ZrIn2Ga in I4/mmm by PET-OMat-S (machine-learned potential) -> C44 59.49 GPa, polycrystalline Poisson's ratio ν (Hill average) 0.227, polycrystalline P-wave velocity 4.558 km/s, isotropic aggregate V_S 2.708 km/s, Debye temperature from elastic constants 323.9 K
monoclinic MnCr3Al2B4 in Cm by optB88-vdW+SOC (remark: doubtful: it includes the strain energy of another functional's geometry) -> E_mix (ref. Mn2AlB2 and Cr2AlB2, both Cmmm) -10.74 meV/atom